Simulation summary

Task: estimate the r2SCAN result for Sr2OTe in No. 129 (under 4 GPa pressure).
Answer: calculated band gap 2.19 eV